{"compound": "Sn3SO6", "system": "2D sheet, lattice fixed to that of Pb3SO6", "method": "DFT-PBEsol", "mean nearest-neighbour (NN) spacing [angstrom]": 1.863, "distance between the outermost atomic planes [angstrom]": 6.150, "Sn-site bond distance averaged over the first neighbor shell [angstrom]": 2.424}
{"compound": "Al3B5P8", "space_group": "P3m1", "system": "lattice fixed to that of Al3B5As8", "method": "r2SCAN+D3(BJ)", "mean nearest-neighbour (NN) spacing [angstrom]": 2.101, "P-site bond distance averaged over the first neighbor shell [angstrom]": 2.187}
{"compound": "VTi3Si4", "space_group": "Pm", "system": "on the lattice of HfTi3Si4", "method": "DFT-PBE", "mean nearest-neighbour (NN) spacing [angstrom]": 2.520, "mean distance between the vanadium site and the 7 closest atoms [angstrom]": 2.642}
{"compound": "WNb3S7Se", "space_group": "P3m1", "system": "+1% biaxial strain in the (0001) plane, other dimensions held", "method": "PBE+D3(BJ)", "mean nearest-neighbour (NN) spacing [angstrom]": 2.468, "shortest S–neighbor distance in the first coordination shell [angstrom]": 2.440, "d_max from S to its first coordination shell [angstrom]": 2.470}
{"compound": "RuTiSi4", "space_group": "R-3m", "system": "lattice fixed to that of RuCoSi4", "method": "DFT-PBEsol", "mean nearest-neighbour (NN) spacing [angstrom]": 2.330, "mean distance between the titanium site and the 8 closest atoms [angstrom]": 2.428}
{"compound": "NaC12", "system": "2D sheet", "method": "DFT-PBEsol", "mean nearest-neighbour (NN) spacing [angstrom]": 1.583, "distance between the outermost atomic planes [angstrom]": 6.442, "unit-cell parameter a [angstrom]": 4.265, "mean distance between the sodium site and the 30 closest atoms [angstrom]": 3.980}
{"compound": "Na9Ga4", "space_group": "Cmcm", "system": "(001) biaxial strain, ε∥ = -4.5%, ε⊥ = 0", "method": "DFT (r2SCAN)", "mean nearest-neighbour (NN) spacing [angstrom]": 2.871, "shortest Ga–neighbor distance in the first coordination shell [angstrom]": 2.390, "d_max from Ga to its first coordination shell [angstrom]": 2.488}
{"compound": "RbAgAu6S4", "space_group": "Cm", "system": "lattice fixed to that of RbKAu6S4", "method": "DFT-PBE", "mean nearest-neighbour (NN) spacing [angstrom]": 2.456, "mean distance between the silver site and the 12 closest atoms [angstrom]": 3.377}